Computed values

formula & case & theory & remark & result \\
\hline
the reaction RhCl(PF3)2* → RhCl(PF3)* + PF3* on Rh(111) precovered with 5.7 NH per nm² & 1.57 nm² cell & r²SCAN+rVV10//rev-vdW-DF2 & the same calculation in rev-vdW-DF2 missed its lab check on clean surfaces' barriers; the barrier may be too high, as the path starts above the reactants' lowest state; an earlier saddle may be higher; the slab's lower magnetic state isn't used & activation barrier from the adsorbed reactant 0.52 eV; energy of the transition state relative to the gas-phase reactant -2.95 eV; energy of the transition state less that on the clean surface, both relative to the gas 0.72 eV \\
Ta(CH3O)5* → Ta(CH3O)4* + CH3O* on Si-terminated TaSi2(10-12) & - & r²SCAN+rVV10//rev-vdW-DF2 & the same calculation in rev-vdW-DF2 missed its lab check; the top lies below the separated reactants or products & activation barrier from the adsorbed reactant -0.01 eV; energy of the transition state relative to the gas-phase reactant -2.06 eV \\
the reaction SiF2N(CH3)2* → N(CH3)2* + SiF2* on Co/Si-terminated CoSi(100) & - & optB88-vdW//rev-vdW-DF2 & the same calculation in rev-vdW-DF2 missed its lab check & activation barrier from the adsorbed reactant 0.86 eV \\
the reaction Ta(CH3)2Cl* → Ta(CH3)Cl* + CH3* on N-terminated ε-TaN(10-11) & - & r²SCAN+rVV10//rev-vdW-DF2 & the same calculation in rev-vdW-DF2 missed its lab check & activation barrier from the adsorbed reactant 0.22 eV \\
the reaction SiIOCH(CH2N(CH3)2)(CH3)* → SiOCH(CH2N(CH3)2)(CH3)* + I* on Si-terminated NiSi2(111) & - & optB88-vdW//rev-vdW-DF2 & the same calculation in rev-vdW-DF2 missed its lab check; close to its periodic image, so may depend on the cell's size & activation barrier from the adsorbed reactant 0.04 eV \\
O-transfer step from adsorbed MoOF4 to the Mo(110) surface, MoOF4* → MoF4* + O* & - & rev-vdW-DF2 & this method missed its lab check; the barrier may be too low, as DFT didn't follow the whole path; it probably has a faster way to split & activation barrier from the adsorbed reactant 0.13 eV; energy of the transition state relative to the gas-phase reactant -3.48 eV \\
H-transfer step from adsorbed CH3CH(C)NCHCNCCH2 to the Ni(111) surface, CH3CH(C)NCHCNCCH2* → CH3CH(C)NCHCNCCH* + H* & - & rev-vdW-DF2 & this method missed its lab check; close to its periodic image, so may depend on the cell's size & activation barrier from the adsorbed reactant 0.64 eV \\
*SiHF → *SiF + *H on t-MoSi2(112) (tetragonal phase, Si-terminated) & - & RPBE//rev-vdW-DF2 & the surface itself rearranges & activation barrier from the adsorbed reactant 0.70 eV \\
SiClI* ⟶ SiI* + Cl* at the Si-terminated (011) facet of PtSi (lattice constants b < a < c) & - & rev-vdW-DF2 & this method missed its lab check & activation barrier from the adsorbed reactant 0.36 eV \\
Rh(CH3)(PF3)2* → Rh(PF3)2* + CH3* on Al/Rh-terminated RhAl(110) & - & rev-vdW-DF2 & this method missed its lab check & activation barrier from the adsorbed reactant 0.12 eV \\
dissociation of Ti(cyclo[CCHCHCHCH])* into Ti* and cyclo[CCHCHCHCH]* on the Al-terminated Al3Ti(110) surface & - & RPBE//rev-vdW-DF2 & - & activation barrier from the adsorbed reactant 1.95 eV \\
CHNH2* dissociation to CHNH* + H* on Ni-terminated δ-Ni2Si(100) (cell axes ordered b < a < c) & - & optB88-vdW//rev-vdW-DF2 & the same calculation in rev-vdW-DF2 missed its lab check & activation barrier from the adsorbed reactant 0.91 eV \\